formula; space group; system; method; strain normal to the (0001) plane [%]
27H-SiC; P3m1; -0.5% biaxial strain in the (0001) plane; hybrid DFT (HSE06); 0.102